Simulation summary

| compound | symmetry | case | functional | remark | result |
|---|---|---|---|---|---|
| rutile germanium(IV) oxide | - | Fe replacing Ge (Fe_{Ge}), total spin moment of 2 μB in the 0 charge state and 3 μB in the -1 charge state, with a metastable structure in the -1 charge state | DD-r²SCAN | a lower electronic state was found; such values missed their lab check | E(q = 0, R_eq of q = -1) − E(q = 0, R_eq of q = 0) 1.10 eV; mean number of phonons emitted (Huang–Rhys factor) on relaxing in charge state 0 from the charge -1 geometry 16; effective vibrational energy ħΩ of the charge 0 state along the 0/-1 configuration coordinate 65 meV; E(q = -1, R_eq of q = 0) − E(q = -1, R_eq of q = -1) 1.20 eV; mean number of phonons emitted (Huang–Rhys factor) on relaxing in charge state -1 from the charge 0 geometry 17; effective vibrational energy ħΩ of the charge -1 state along the 0/-1 configuration coordinate 67 meV |
| bare amorphous HfO2 | - | recoil ejection of Hf from the surface, kick along the outward normal to the Hf atom, which has 5 Hf-O bonds to the surface and lies 1.85 Å below the highest atom, 1.19 nm² cell at 0 K, one trajectory after a recoil of 19.41 eV, the departing fragment being the kicked atoms with any ligands that hung on them, less any that have broken away | r²SCAN molecular dynamics | may be off, as the trajectory didn't conserve energy well; a learned potential made the glass | vertical rise of the escaping fragment at 136.15 fs 3.51 Å; vertical rise of the escaping fragment at 196.42 fs 4.01 Å; vertical rise of the escaping fragment at 253.88 fs 4.51 Å |
| Si(110), with one H on each top Si atom | - | etch step (*Si)(*SiH)2Si• + ClF3(g) → (*Si)(*SiH)2SiF + ClF2(g) (the dangling bond taking F from ClF3), 1.25 nm² cell | RPBE//r²SCAN+rVV10 | not checked against measurements; a structure isn't fully relaxed; other bonds change too | net energy change from isolated reactants to isolated products -3.55 eV; E_des of the gaseous product 1.93 eV |
| the reaction CH* + O* → OH* + C* on Ir(100) | - | - | RPBE//rev-vdW-DF2 | not checked against measurements | reaction energy E_rxn, non-interacting separate adsorbates 0.06 eV |
| bare Mo(110) | - | ordered monolayer of the carboxylic acid C12H25NO2 (R-COOH → RCOO* + ½ H2, R = 11-aminoundecyl), 3.58 molecules per nm², 1 per cell | r²SCAN+rVV10 on rev-vdW-DF2 geometries | not checked against measurements; a carboxylate has bent over, and binds through its carbon too | monolayer formation energy per molecule from the uncoated substrate and the vapor (negative values favorable) -3.51 eV |
| rutile SnO2 | P42/mnm | Ar migration by the interstitial mechanism, path: the lowest for long-range travel along one line, charge 0 | DFT (PBEsol) | not checked against measurements | ΔP_min, lowest principal value of the transition-state elastic dipole tensor less the orientational average of the ground-state one (P > 0 for expansion) -0.6 eV; intermediate principal value of the saddle-point elastic dipole tensor relative to the orientation-averaged ground state (positive = expansive) 1.2 eV; highest principal value of the activation elastic dipole tensor (saddle point minus orientation-averaged ground state, positive for expansion) 3.5 eV |
| amorphous In-Ga-Zn oxide (In:Ga:Zn = 10:1:1) | - | In atom (bonded to 5 O; to 6 O without the defect; 2.40 Å from the defect) at an O vacancy (charge 0; the missing O was bonded to 4 In; nearest metals In at 1.5 Å, In at 1.9 Å, In at 2.4 Å, In at 2.6 Å and In at 3.7 Å) | HSE06 on r²SCAN geometries | such values missed their lab check, which had only other elements; a learned potential made the glass; includes a lasting rearrangement of the glass | ¹¹⁵In nuclear quadrupole coupling constant (C_Q) 154 MHz |
| In-Ga-Zn oxide (amorphous, 3:1:1 metal atomic ratio) | - | In atom (bonded to 6 O; 3.69 Å from the defect) at an O vacancy with one H 2.8 Å away (charge -1; as H on metal; the missing O was bonded to 3 In; the metals nearest to the vacant site are In at 1.6 Å, In at 1.8 Å, In at 2.3 Å, In at 3.2 Å and Ga at 3.6 Å) | DFT (r2SCAN) | such values missed their lab check, which had only other elements; a learned potential made the glass; it may ionize in a larger cell; metals trap two of the electrons, and in HSE06 such forms are almost never as stable as charge +1 | ¹¹⁵In nuclear quadrupole coupling constant (C_Q) -273 MHz; quadrupolar asymmetry parameter η_Q 0.29 |
| tetragonal (P42/nmc) ZrO2 with Y on 3.12% of the cation sites, Gd on 3.12% of the cation sites and compensating vacancies on 1.56% of the O sites | - | stress-free, one quasi-random Zr30YGdO63 cell | hybrid DFT (HSE06) | not checked against measurements; 4f levels left out | theoretical band gap E_g (counting any defect levels) 5.68 eV |
| gaseous B(iPr)3 | - | name: triisopropylborane | binary-encounter-Bethe (BEB) theory on Hartree-Fock orbitals with an ωB97M-V threshold | not checked against measurements | k_iz (Maxwellian, T_e = 2 eV) 4.9e-16 m³/s; k_iz (Maxwellian, T_e = 3 eV) 4.3e-15 m³/s; k_iz (Maxwellian, T_e = 5 eV) 3e-14 m³/s; k_iz (Maxwellian, T_e = 10 eV) 1.7e-13 m³/s |
| ordered Ga₀.₇₅Al₀.₂₅P | P-43m | Gd replacing Ga (Gd_{Ga}), chemically ordered alloy, elemental reservoirs (Δμ_i = 0 for all species) | r²SCAN with HSE06 band edges | not converged with the cell's size; the guest's 4f shell is frozen; not checked against measurements | defect formation energy with E_F halfway between the VBM and CBM -0.08 eV; ground-state defect charge for E_F − E_V = E_g/2 0.00 e |
| amorphous gallium-zinc oxide (2:1 Ga:Zn) | - | O atom (of a hydroxyl; neighbours Ga at 1.90 Å (which has 4 O), Zn at 2.11 Å (5 O), Zn at 2.14 Å (5 O); H at 1.000 Å; 1.0 Å from the defect) at interstitial H (charge +1; as a hydroxyl; nearest metals Ga at 2.3 Å, Zn at 2.4 Å, Ga at 2.5 Å, Ga at 2.5 Å and Zn at 2.6 Å) | LAK on r²SCAN geometries | such values missed their lab check; a learned potential made the glass; the sign means little, as η is near 1 | C_Q (e²qQ/h) of ¹⁷O 4.57 MHz; quadrupolar asymmetry parameter η_Q 0.97 |
| wurtzite AlN | P63mc | Ca on Al's site next to S on N's site, charge +1, spin 1/2, about Cs symmetry, nucleus: Al with 4 N at 1.85 to 1.97 Å, 1.97 Å from the atom with the most spin | r²SCAN on HSE06 geometries | the isotropic part lacks core polarization | ²⁷Al Fermi contact coupling A_iso -16.9 MHz; ²⁷Al anisotropic hyperfine constant b (A∥ = a + 2b) 0.56 MHz |
| Si–N bond-breaking reaction between OH⁻ and a cluster mimicking silicon nitride (Si(NH₂)₂F-NHSiH₃) under aqueous conditions | - | with 6 extra explicit water molecules and 1 M etchant, via an associative route | r²SCAN-D4/SMD//B3LYP-D4 | this method missed its lab check; in ωB97M-V/SMD it lies below a neighboring minimum, so is no barrier from that side | G(TS3, Si-N breaking + H transfer) − G(separated reactants) at 25 °C 4.0 kJ mol⁻¹ |
| In(OH)₂(H₂O)–AsH₂ + H₃O⁺(aq) (In–As acid hydrolysis, InAs cluster model) | - | 4 additional explicit water molecules, 1 M etchant, hydrolysis | ωB97M-V/SMD//B3LYP-D4 | this method missed its lab check; the metal has fewer neighbors than in many solids, so may react far more easily than its film; the metal may hold too few waters; ωB97M-V's barriers on metals are below measured ones | ΔG‡ at 25 °C (maximum rise in G from the reactants or any prior minimum) 95.8 kJ mol⁻¹; log10 of the Eyring rate constant per bond (s⁻¹) at 25 °C and 1 M etchant -4.0 |
| AuAl2 | Fm-3m | V migration by the vacancy mechanism, on Al's site, paired with a vacancy of Al | RPBE on r²SCAN geometries | - | local magnetic moment on V in the most stable configuration 1.68 Bohr magnetons |
| beta-trisilicon tetranitride | - | Zn at an interstitial site (Znᵢ), charge state +2 | HSE06 (partly with r²SCAN force constants) + T-matrix | not checked against measurements; the defect's scattering is probably a little low; a charged defect's resonance can depend on the cell's size; this method makes the pure crystal's conductivity far too high; rough, as an atom is too loosely held to be harmonic | lowest resonant phonon-scattering frequency, sharp or broad, from the scattering phase shifts 1.2 THz |
| gas-phase dissociative ionization e⁻ + SiCl3(iPr-amd) → SiCl3 + iPr-amd⁺ (rearranged) + 2 e⁻ | - | iPr-amd: N,N'-diisopropylacetamidinato | B2GP-PLYP-D3(BJ)//ωB97X-D3(BJ) | not checked against measurements | E_th (thermochemical, 0 K) 9.77 eV |
| gas-phase dissociative ionization e⁻ + BMe2(SiMe3) → BMe2 + SiMe3⁺ + 2 e⁻ | - | - | CCSD(T)//ωB97X-D3(BJ) | not checked against measurements | E_th (thermochemical, 0 K) 9.92 eV |
| parallel-aligned 2L GaSe under interlayer sliding from AbbA-BccB to AbbA-CaaC stacking | - | under +2% biaxial strain, stacking listed bottom to top, anions in uppercase | DFT (LDA) | not checked against measurements | C11 (2D, monolayer) 69.6 N/m; C12 (2D, monolayer) 13.8 N/m |
| SiH2(NHtBu)2 adsorbed on a free monolayer of WSe2 | - | 0.66 intact molecules per nm² | HSE06-D3//r²SCAN+rVV10 | not checked against measurements | adsorption energy (negative if bound) -1.00 eV |
| gallium(III) antimonide-I | - | antimony–gallium divacancy (V_{Sb}–V_{Ga}), most stable geometry for each charge state | hybrid DFT (HSE06) | not checked against measurements | change in defect formation energy at -1.5% volumetric strain under hydrostatic deformation, charge state -2, Fermi level at the VBM -197 meV; change in defect formation energy at +1.5% volumetric strain under hydrostatic deformation, charge state -2, Fermi level at the VBM 163 meV; ΔE_f at -2% biaxial strain in the (001) plane, lowest-energy defect orientation, q = -2, E_F = E_VBM -683 meV; strain-induced shift in formation energy for the lowest-energy defect orientation, uniaxial stress along [110], -1% strain, q = -2, E_F = E_VBM -293 meV; strain-induced shift in formation energy for the lowest-energy defect orientation, uniaxial stress along [110], +1% strain, q = -2, E_F = E_VBM -35 meV |
| rutile-structured TiO₂ with Ti-site co-substitution of 2 Al and 1 Mo per 8-f.u. supercell | - | lowest-energy configuration found, relaxed at zero stress, space group Imm2, ideal rutile axes a ≤ b, single domain, clamped, 0 K | DFT (LDA) | the same calculation in r2SCAN+rVV10 missed its lab check; functionals give different space groups; the cell is polar, so this may be a frozen ferroelectric's response; undoped rutile TiO2 comes out much too soft | lowest eigenvalue of ε(0) 48.0; intermediate principal component of the diagonalized static dielectric tensor 64.1; static relative permittivity ε_r (maximum principal value) 182 |
| MgO | Fm-3m | B on Mg's site next to F on O's site, charge -1, spin 1/2, about Cs symmetry | r²SCAN on HSE06 geometries | - | summed spin population Σρ(B) 0.65 electrons; summed spin population Σρ(F) 0.01 electrons; summed spin population Σρ(Mg) 0.11 electrons; summed spin population Σρ(O) 0.23 electrons |